Calculated properties

| formula | symmetry | method | CBM effective mass [m0] |
|---|---|---|---|
| CmSbBr6 | #5 | r2SCAN+rVV10 | 48.00 |
| Fr2TlInCl6 | #225 | r2SCAN+rVV10 | 0.39 |
| PbHClF2 | P21/m | r2SCAN | 0.61 |
| Ca3GaN3 | R3m | r2SCAN | 0.31 |
| KNa2SbSe4 | #121 | r2SCAN+rVV10 | 0.74 |
| C8H6CrO4 | #2 | r2SCAN+rVV10 | 24.00 |
| Na3Ca3InP4 | #186 | r2SCAN | 0.42 |
| Cs3BeF5 | #140 | r2SCAN | 0.47 |
| C11H12N2O | #4 | r2SCAN+rVV10 | 4.20 |
| Rb3NaV2O7 | #12 | r2SCAN | 9.40 |
| Ba3(SH)4S | #164 | r2SCAN+rVV10 | 0.94 |
| (NH4)4(HTeOF3)(HTeSO5F3)(SO4) | #1 | r2SCAN+rVV10 | 4.50 |
| LiZrPdAl | #216 | r2SCAN | 1.00 |
| In(NO3)3·5H2O | C2/c | r2SCAN+rVV10 | 17.00 |
| Sm3MgAlS7 | #173 | r2SCAN | 1.70 |
| C12H8O2 | #14 | r2SCAN+rVV10 | 2.50 |
| CsRbReO4 | #82 | r2SCAN+rVV10 | 6.10 |
| Na6CuF12 | #148 | r2SCAN | 3.70 |
| KMgCrF6 | #163 | r2SCAN+U | 29.00 |
| Fr2NaPuCl6 | #225 | r2SCAN+rVV10 | 38.00 |
| Mg3Hg2Se5 | #119 | r2SCAN+rVV10 | 0.16 |
| C18H17BrO4 | #2 | r2SCAN+rVV10 | 3.80 |
| La2CoPtO6 | R-3 | r2SCAN+U | 2.50 |
| ZnReF6 | #148 | r2SCAN | 9.40 |